First-principles data

The band of the torsion of CH3 bonded to N (one mode per cell) at the reacting site after the step Hf(NEtMe)4 → Hf(NEtMe)3* + NEtMe* on bare buckled-dimer Si(100)-p(2×2) surface (1.2 nm² cell) was studied in DFT (PBEsol) (remark: not checked against measurements; the product may have lower forms), where its IR intensity per cell with the field normal to the surface equals 0.1 km/mol. gallium-doped tetragonal Hf₀.₅Zr₀.₅O₂ (space group P42/nmc) with Ga on 6.25% of its cation sites and compensating vacancies on 1.56% of its O sites (clamped to the polar phase's (111) plane at -2% biaxial strain, in its own lowest orientation, one quasi-random Hf15Zr15Ga2O63 cell) was studied in r2SCAN+rVV10 (remark: the tetragonal cell is distorted, and is tetragonal only on average), where its density (ρ) equals 8.116 g/cm3. layered hexagonal GaN co-doped with 33.3 cat% Zn and 16.7 cat% Ta, held flat (stress-free, one quasi-random Ga24Zn16Ta8N48 cell) was studied in r2SCAN+rVV10, where its effective coordination number (ECN) of N equals 3.8 and its d_mean(N), bond length equals 1.991 angstrom. Within ωB97X-D3(BJ), gaseous ScCl2(SMe) (name: dichloro(methanethiolato)scandium) is found to have a Hirshfeld partial charge on scandium of 0.65 e, a lowest Hirshfeld (stockholder) charge at any one chlorine centre of -0.25 e, a Hirshfeld charge of the most positive chlorine atom of -0.24 e and a Hirshfeld charge on the methanethiolato ligand of -0.15 e.